Simulation summary

bare θ-TaN(0001), ending in Ta, ordered monolayer of the carboxylic acid C19H38O2 (R-COOH → RCOO* + ½ H2, R = octadecyl), grafting density 4.48 molecules/nm², 1 per simulation cell
functional: rev-vdW-DF2
remark: a carboxylate has bent over, and binds through its carbon too
number of gauche bonds in the tails: 0 per cell
mean number of bonds to the surface: 9 per molecule
mean bond length from the molecule's O to the surface's Ta: 2.29 Å
mean bond length from the molecule's C to the surface's Ta: 2.49 Å

monoclinic HfO$_{2}$, complex formed by W replacing Hf and an O vacancy defect, on an O site with 3 Hf neighbours (mean bond length 2.08 Å), total moment 2 μB at q = +2 and 1 μB at q = +1, metastable geometry at q = +2 and +1
functional: HISS
mass-weighted displacement ΔQ between the charge states (+2/+1): 3.65 amu^½ Å
largest displacement of an atom between the charge states (+2/+1): 0.19 Å

bare Cu(110) substrate, ordered monolayer of the thiol C10H5F17S (R-SH → RS* + ½ H2, R = 1H,1H,2H,2H-perfluorodecyl)
functional: rev-vdW-DF2
remark: this kind of calculation missed its lab check; without the metal adatoms that real thiolates bind
packing density with the lowest energy per molecule (out of 2.79, 3.19 and 3.72): 2.79 molecules/nm²

bare tetragonal SrTiO3(001), TiO2-ended, ordered monolayer of the phosphonic acid C6H7O3P (R-PO(OH)2 → RPO3H* + H*, R = phenyl, H* on a surface anion)
functional: r²SCAN+rVV10 on rev-vdW-DF2 geometries
remark: this kind of calculation missed its lab check; at one density or more, not every molecule is bonded to the surface; at one density or more, protons moved, so the layer isn't quite the equation's product
packing density with the lowest energy per molecule (out of 2.2, 3.3 and 4.95): 3.30 molecules/nm²

bare m-ZrO$_{2}$(-111) surface, surface O atom (bonded to 2 Zr, and to Ti of the adsorbate; 0.1 Å above the adsorbate-free surface's top heavy atom) beside reacted Ti(OiPr)4 (split into C9H21O3Ti (on O and Zr) and C3H7O (on Zr)), θ = 0.56 nm⁻²
functional: r²SCAN+rVV10
remark: other products may be lower
shortest bond length O-Zr: 2.12 Å
longest bond length O-Zr: 2.32 Å
bond length O-Ti (to the adsorbate): 1.84 Å

ZnSe (F-43m) with N on 3.12% of the Se sites (6.9×10²⁰ cm⁻³), periodic array of neutral dopants, at the undoped r2SCAN lattice, no spin-orbit coupling
functional: r²SCAN
remark: not checked against measurements
shift of the valence band edge on doping (aligned at the host's cores): 0.021 eV
spectral weight kept by the valence band edge: 96 %
share of the valence band edge on N: 2.8 %
shift of the conduction band edge on doping (aligned at the host's cores): -0.120 eV
spectral weight kept by the conduction band edge: 94 %
share of the conduction band edge on N: 2.6 %

intermetallic Al$_{3}$Hf (I4/mmm, No. 139), suspended (101)-oriented film, 0.45 nm in thickness,, tI8 D0₂₂ lattice, 5-layer slab cut 0.90 Å above the next Al layer, Al termination top and bottom
functional: PBEsol on rescaled r²SCAN geometries
remark: not checked against measurements
excess energy over the bulk crystal (0 K, surplus atoms referred to Al metal): 0.801 eV/atom
excess energy per nominal surface area (0 K, surplus atoms referred to Al metal): 1.70 J/m²

hydroxylated (101) surface of α-cristobalite SiO$_{2}$, 4.9 OH nm⁻², all single silanols, reaction O-Ni(iPr-amd)* + H2S → O-Ni(SH)* + HiPr-amd (co-reactant's ligand exchange; following O-H* + Ni(iPr-amd)2 → O-Ni(iPr-amd)* + HiPr-amd; the grafted Ni is bonded to one O and one OH of the surface; iPr-amd = N,N'-diisopropylacetamidinato), 1.63 nm² slab cell
functional: r²SCAN+rVV10
remark: this method missed its lab check on barriers; a lower path may exist; a spin crossing wasn't calculated; the reference surface isn't in its lowest form; the reference surface relaxed to a lower form
activation barrier (from the adsorbed state): 0.87 eV
transition-state energy (relative to the separated reactants): 0.21 eV
reverse barrier (from the adsorbed products): 0.98 eV
overall barrier (largest rise from any state to a later one, desorption included): 1.15 eV

zinc-blende CdTe, Cu replacing Cd, overall spin moment 1 μB when the defect charge is 0, 0 μB when it is -1
functional: r²SCAN
remark: such values missed their lab check
relaxation energy (charge 0, from the geometry of charge -1): 0.07 eV
Huang Rhys factor (charge 0, from the geometry of charge -1): 6.6
effective phonon energy (charge 0, along the 0/-1 configuration coordinate): 7 meV
relaxation energy (charge -1, from the geometry of charge 0): 0.08 eV
Huang Rhys factor (charge -1, from the geometry of charge 0): 7.0
effective phonon energy (charge -1, along the 0/-1 configuration coordinate): 8 meV

amorphous indium zinc oxide with an atomic In:Zn ratio of 2:1, In atom (with a share of the trapped electrons; neighbours O at 2.09, 2.12 and 2.16 Å; nearest metal Zn at 3.31 Å; 3.99 Å from the defect) at interstitial H (charge -1; as a hydroxyl; nearest metals Zn at 2.1 Å, Zn at 2.4 Å, In at 2.7 Å, In at 2.8 Å and In at 2.9 Å)
functional: r²SCAN
remark: not checked against measurements; a learned potential made the glass; it may ionize in a larger cell; metals trap two of the electrons, and in HSE06 such forms are almost never as stable as charge +1; without the cell's charged background, about 0.2 eV higher per unit of positive charge; with the core hole its sign may differ
initial-state In 1s binding-energy shift (relative to its element's mean in the defect-free film): 0.17 eV
initial-state In 1s binding-energy shift (relative to the same atom without the defect): -0.14 eV

amorphous indium gallium oxide with an atomic In:Ga ratio of 1:1, In atom (bonded to 6 O; to 5 O without the defect; 2.67 Å from the defect) at two interstitial H from a split H2 (charge 0; as one H on metal and a hydroxyl; the metals nearest to either H are In at 1.8 Å, Ga at 2.3 Å, In at 2.7 Å, In at 2.7 Å and In at 2.8 Å)
functional: r²SCAN
remark: not checked against measurements; a learned potential made the glass; with the core hole its sign may differ
initial-state In 1s binding-energy shift (relative to its element's mean in the defect-free film): 0.40 eV
initial-state In 1s binding-energy shift (relative to the same atom without the defect): 0.34 eV

Ga dangling bond (backed by two As and one O) with added OH near the interface of Al2O3 on Ga-terminated GaAs(001), GaAs side of interface 2 with Al$_{2}$O$_{3}$ (lower GaAs(001) face, cation-terminated), distance 0.5 Å
functional: HSE
remark: one site in one model; shallow levels aren't counted; a lower structure may be missing
stable charge across the gap of GaAs: 0.00 e